Calculated properties

compound & case & functional & remark & E_seg (best site, relative to the matching site in bulk CuAl2, negative if bound) [eV] \\
\hline
S substituting for Al at the Σ5 (310)[001] symmetric tilt grain boundary in θ-CuAl2 & 1.1 solute atoms per nm² & DFT-r2SCAN & not checked against measurements; may include another fault beside the boundary & -1.02 \\